oxygen vacancy in amorphous mixed Ga–Zn oxide, metal ratio Ga:Zn = 5:1, mean over 17 sites with 3 Ga around the O site; HSE06 hybrid DFT (remark: a learned potential made the glass; not checked against measurements); lowest single-hop barrier (charge +2, the vacancy moves) 0.67 eV
H interstitial defect in amorphous InGaZnO4, cooling rate = 3 K/ps, mean over 7 sites with 1 Ga + 1 Zn around the site; HSE06 hybrid DFT (remark: a learned potential made the glass; not checked against measurements; in r2SCAN it would probably ionise first at some sites); lowest single-hop barrier (charge -1, H moves among the metals) 0.51 eV